First-principles data

Cs2ZrO3 in Cmcm by PBE => V/N 22.4 Å³ per atom
trigonal Li₂ZrF₆ by HSE06 => calculated energy gap 9.04 eV
Cu2 Sb1 Te1 in P2₁/c by r2SCAN => ΔHf -0.04 eV per atom
H3 Mn1 N1 S1 in P2₁/m by r²SCAN+rVV10 => density ρ 2.18 g/cc, energy above the lowest-energy combination of other phases 2 meV per atom, cohesion energy 3.67 eV per atom
Br2 Co2 O5 Sr3 in Imm2 by a learned potential, harmonic, on a structure that the potential relaxed and DFT didn't => MLIP-predicted lowest ω_opt(Γ) (< 0 if imaginary) 55 cm⁻¹, MLIP highest zone-center phonon frequency without the non-analytical correction 629 cm⁻¹, lowest phonon frequency at cell-doubling wavevectors from a machine-learning potential (negative if imaginary) -474 cm⁻¹, wavenumber of the largest imaginary mode from a machine-learned force field (written as negative, 0 if absent) -474 cm⁻¹, MLIP maximum phonon frequency 637 cm⁻¹
Li1 Na2 Nb1 O4 in C222₁ by r2SCAN => calculated Eg (direct) 4.83 eV
MgRh2H6 in I4/mmm by r2SCAN => calculated energy gap 0.00 eV
Al1 Li1 S2 in Pna2₁, start: r²SCAN by GW (G0W0 from r²SCAN) => calculated energy gap 6.29 eV